Calculated properties

| Formula | Space group | Method | Remark | Effective mass of electrons [m₀] |
|---|---|---|---|---|
| Ag2Li2TiS4 | Cm | GGA-PBEsol | - | 1.17 |
| monoclinic tetrathiafulvalene (C6H4S4) | - | r²SCAN+D4 | doubtful | 1.32 |